hexagonal Fe3Mn3Ge2 (P-6m2), neutral B interstitial, simulation box of 24 atoms by PBEsol+DMFT => largest lasting moment of a d shell in the paramagnet 2.836 μB, largest instantaneous moment of a d shell 3.198 μB
hexagonal NiBaO3 (P6_3mc), substitutional Ga impurity at the Ni site, sublattice concentration 1/6 by r2SCAN (remark: doubtful: it includes the strain energy of another functional's geometry) => substitution energy -0.69 eV
(100)-oriented tetragonal GaPd2Mn surface (I4/mmm), t_film = 4.0 Å by HSE06 => density of states within about 0.2 eV of the Fermi level 0.388 states/eV per atom, spin polarisation near the Fermi level 6.79 %, largest spin moment on one atom 4.566 μB
ZrIrP (P31m), Ru substituting for Ir, 1 in 9 by r2SCAN+rVV10 => density of states within about 0.4 eV of the Fermi level 0.488 states/eV per atom
La2W2O9 (P-1), Eu substituting for La (site 1 of 2), 1 in 4 by HSEsol (remark: doubtful) => calculated widest gap near the Fermi level 2.295 eV
hexagonal Ag7Au2 (P-62m), substitutional Pt impurity at the Ag site (11-fold site), sublattice concentration 1/21 by r2SCAN+SOC => density of states within about 0.4 eV of the Fermi level 0.281 states/eV per atom
(100)-oriented tetragonal Ga2Co surface (I4/mmm), t_film = 4.0 Å by WC (remark: doubtful: it includes the strain energy of another functional's geometry) => surface energy 1.47 J/m2
rhombohedral GeSi5 (R3), neutral Si vacancy (site 5 of 6), simulation box of 48 atoms by r2SCAN0 (remark: doubtful) => calculated widest gap near the Fermi level 1.111 eV, calculated gap between filled and empty levels 1.111 eV
monoclinic Ga3Sc5 (C2/m), substitutional Hf impurity at the Sc site (site 3 of 4), sublattice concentration 1/20 by r2SCAN => lattice constant a 8.039 Å, lattice constant b 13.91 Å, lattice constant c 5.945 Å, mean distance from the doped site to its 15 nearest neighbours 3.294 Å, change in volume per atom -0.526 %
(100)-oriented monoclinic Al5Ni4Co surface (C2/m), t_film = 11.7 Å by r2SCAN+rVV10 => work function 4.43 eV
CdPbAsSb (Cm) by r2SCAN => calculated band gap 0.00 eV
orthorhombic SnCoCuS4 (Imma), substitutional Al impurity at the Co site, sublattice concentration 1/4 by PBEsol => substitution energy -1.77 eV